SevenNet-l3i5 (machine-learned potential) gives Rb2Ga2SeTe3 in C2 a bulk modulus of 17 GPa.
r2SCAN gives ZnAu2InBa in I-4m2 a density of states within about 0.2 eV of the Fermi level of 0.513 states/eV per atom, a Drude plasma energy (mean over directions) of 5.117 eV, a Drude plasma energy (in the basal plane) of 5.602 eV, a Drude plasma energy (along c) of 3.974 eV, a resistivity times mean free path, ρλ (mean over directions) of 14.63 10⁻¹⁶ Ω m² and a resistivity times mean free path, ρλ (in the basal plane) of 12.19 10⁻¹⁶ Ω m².
LDA gives TiCdAg2S2Se2 in Fmm2 (remark: doubtful: it includes the strain energy of another functional's geometry) a formation energy of -0.55 eV per atom.
MACE-MPA-0 (machine-learned potential) predicts that La6LuScO2 in Fm-3m (remark: without LO-TO splitting) has a highest zone-center phonon frequency of 270 cm⁻¹.